Y3CTe2 in Immm, orthorhombic by r2SCAN+rVV10 => mean atomic volume 25 Å³ per atom
Pr2I6O18 in P21/c, monoclinic by DFT (r2SCAN) => mean atomic volume 16 Å³ per atom
Zn2Ca6N in Fm-3m, cubic by DFT (r2SCAN) => mean Bader atomic volume of calcium 17.9 Å³, mean Bader atomic volume of zinc 54.7 Å³, mean Bader atomic volume of nitrogen 19.6 Å³
RhO2 in Pa-3 by DFT (r2SCAN) => mean net atomic charge of Rh from Bader analysis 1.65 e, mean net atomic charge of O from Bader analysis -0.83 e
Nb2FeMg2O8 in C2/c, monoclinic by r2SCAN+U => electron m* at 28° relative to the a–b plane normal 2.2 m₀, electron effective mass along a direction 13° from [10−1] 2.9 m₀, electron m* (∥ b) 11 m₀
CuZnAl in P21/m by DFT (r2SCAN) => copper 3d density of states at the Fermi energy per eV per copper atom 0.046, zinc 3d density of states at the Fermi energy per eV per zinc atom 0.006, aluminum 3p density of states at the Fermi energy per eV per aluminum atom 0.18
Rb2SiOSe2 in C2/m, monoclinic by r2SCAN+rVV10 => effective electron mass at 14° to the a direction 0.28 m₀, electron m* at 14° relative to the a–b plane normal 0.35 m₀, electron m* (∥ b) 0.49 m₀
Al6RhBa in P4/mmm, tetragonal by DFT (r2SCAN) => ε′(633 nm) -1.9, ε″(633 nm) 15
PdTi10Sb5 in I422, tetragonal by DFT (r2SCAN) => width of the energy range where the principal components of Re ε differ in sign 0.00 eV, mean ε2 over 800–2500 nm (interband only, no Drude term) 43
CrPSe3S in C2/m, monoclinic by r2SCAN+rVV10 shifted to the HSE06 gap => refractive index n (λ → ∞) 2.91, high-frequency dielectric constant 8.45, refractive index at 589 nm 3.66, long-wavelength birefringence 0.451, refractive-index anisotropy at 589 nm 1.180, direct absorption onset at α = 1 μm⁻¹ 1.88 eV
LiYC2O6 in C2/c, monoclinic by r2SCAN + SOC => r2SCAN band gap with spin-orbit coupling 5.49 eV
tau-Co20Ti3B6 by DFT (r2SCAN) => modulus of rigidity 121 GPa, Young's modulus 310 GPa, Poisson's coefficient ν 0.28, density ρ 8.05 g/cc, bulk modulus 238 GPa, universal anisotropy 0.00
BiAg5S4 in Immm, orthorhombic by DFT (r2SCAN) => mean atomic volume 22 Å³ per atom
Zn6Au5Cu in Immm, orthorhombic by DFT (r2SCAN) => reflection dip wavelength λ_dip 430 nm, reflectivity at the dip wavelength 61 %
CuPd8Sb2 in Immm, orthorhombic by DFT (r2SCAN) => optical absorption per unit volume of a small spherical particle in water between 400 and 700 nm 19 μm²/μm³, optical absorption per unit volume of a small spherical particle in water between 700 and 1350 nm 4.5 μm²/μm³
GaZn2Ca8 in C2/m, monoclinic by DFT (r2SCAN) => formation energy -0.2 eV per atom